DFT results

Formula  Case  Functional  Remark  ΔE relative to wurtzite [meV per formula unit]
ZB ZnO containing 4.17% calcium (cation basis)  σ = 0, single SQS configuration, Zn46Ca2O48  DFT (r2SCAN)  not checked against measurements  20.4